Computed values

Compound  Symmetry  Case  Functional  Remark  Result
HgTe  F-43m  -1.5% uniaxial strain along [110]  B3PW91  doubtful: the reference from which the result counts may be unsound  ΔE vs. the undeformed cell -0.091 meV per atom
MgHg4S4Se  R3m  (0001) biaxial strain, ε = -0.8%  r2SCAN+D3(BJ)  -  ΔE vs. the undeformed cell 0.933 meV per atom; mean in-plane stress (negative in compression) -0.726 GPa
wurtzite zinc telluride  -  under +5.4% shear between [1-100] and [11-20]  PBEsol  -  ΔE vs. the undeformed cell 5.962 meV per atom; τ_shear 1.258 GPa
Cu2Al3  P-3m1  -1% axial strain in the [11-20] direction  EAM (force field)  -  ΔE vs. the undeformed cell 1.097 meV per atom; uniaxial stress σ (positive in tension) -2.573 GPa
AlBN2  R3m  +1.5% uniaxial strain along [0001]  r²SCAN  -  ΔE vs. the undeformed cell 3.743 meV per atom; uniaxial stress σ (positive in tension) 10.10 GPa
cesium lead bromide (CsPbBr3)  I4/mcm  (110) biaxial strain, ε = +0.8%  r²SCAN  -  ΔE vs. the undeformed cell 0.785 meV per atom; mean in-plane stress (negative in compression) 0.380 GPa
Ge3Si  Pmma  +3% biaxial strain in (010), no Poisson relaxation  vdW-DF3-opt2  -  ΔE vs. the undeformed cell 18.88 meV per atom; mean in-plane stress (negative in compression) 4.200 GPa
Ti3Au  P4/mmm  +2% biaxial strain in the (001) plane  PET-OMAD-S (machine-learned potential)  -  ΔE vs. the undeformed cell 1.356 meV per atom; mean in-plane stress (negative in compression) 0.763 GPa